Compound; System; Method; Work function [eV]
Ba1 Pt4 Si4; (100) thin film, about 13 Å thick (on the ordered crystal's own axes), with Pd for the outermost Pt; DFT-r2SCAN; 4.0